CsEuZnTe$_{3}$ (Cmcm, orthorhombic); r2SCAN+rVV10; field gradient Vzz (Cs): 3.14 ×10²¹ V/m²; field gradient's asymmetry (Cs): 0.54; quadrupole coupling size (Cs): 0.260 MHz; highest NQR line (Cs): 0.054 MHz; field gradient Vzz (Zn): -2.77 ×10²¹ V/m²; field gradient's asymmetry (Zn): 0.36
La5Zn2Sn5 (C2/m); r²SCAN; electrons per atom (filled shells, Sn 5s): 1.4; band centre from the Fermi level (filled shells, Sn 5s): -7.20 eV; electrons per atom (filled shells, Sn 5p): 3.0; band centre from the Fermi level (filled shells, Sn 5p): -1.86 eV
TaNb12Ir3 (Pmmm); r²SCAN; interband ε2 (3 eV): 20; interband ε2 (5 eV): 13
Cs$_{2}$Zn$_{3}$S$_{4}$ (Ibam, orthorhombic); r2SCAN+rVV10; quadrupole coupling size (S): 6.43 MHz; highest NQR line (S): 3.46 MHz